1. orthorhombic AuCuSn₂ (space group #44), +1.5% biaxial strain in the (100) plane: PBE calculated E_gap 0.00 eV
2. KLaTi2O6 (space group Amm2), -2% uniaxial strain along [100]: PBE calculated E_gap 1.96 eV